Calculated properties

[r2SCAN meta-GGA] LuBiO2 (R-3m), at T = 600 K (remark: metallic, and in good metals electrons carry most of the heat; the lattice part leaves out scattering by electrons, so may be too high): a-axis κph within one 100 nm crystallite = 3.0 W/mK, b-axis lattice thermal conductivity of a single 100 nm grain = 3.0 W/mK, single-grain lattice thermal conductivity κl (c axis, 100 nm grain) = 2.7 W/mK
[r2SCAN + SOC] LiBa2Si3 (Fddd) (remark: The undoped crystal's own electrons and holes change the coefficient by 10 μV/K or more up to 10¹⁹ per cm³ at 300 K, up to 10²⁰ at 600 K and up to 10²¹ at 900 K, and the second set's often at heavier doping and lower temperature too. Those values, of which some even have their sign reversed, hang on the gap, and on giving electrons and holes the same relaxation time. r2SCAN usually makes a gap too narrow. HSE06 gives these bands a gap of 0.35 eV): σ/τ at zero doping and T = 300 K = 0.051 ×10¹⁸ per Ω m s, σ/τ at zero doping and T = 600 K = 1.1 ×10¹⁸ per Ω m s, σ/τ at zero doping and T = 900 K = 3.3 ×10¹⁸ per Ω m s